Calculations on a substitutional N impurity at the Te site in Nb$_3$Sb$_2$Te$_5$ (space group #217) (site 12d at 0.25 0.5 0, in the growth that favours it most) with r2SCAN with HSE06 band edges (remark: further charges may be stable) yield a formation energy with Fermi level at valence band top (charge +2) of 5.08 eV, a formation energy with Fermi level at valence band top (charge 0) of 4.44 eV and a formation energy with Fermi level at valence band top (charge -1) of 5.24 eV.

With r2SCAN with HSE06 band edges, we obtain for a native O interstitial in SrWO$_4$ (space group #125) (in the growth that favours it most) (remark: further charges may be stable) a formation energy with Fermi level at valence band top (charge +2) of 1.08 eV, a formation energy with Fermi level at valence band top (charge +1) of 1.49 eV, a formation energy with Fermi level at valence band top (charge 0) of 2.77 eV, a formation energy with Fermi level at valence band top (charge -1) of 5.51 eV and a formation energy with Fermi level at valence band top (charge -2) of 8.17 eV.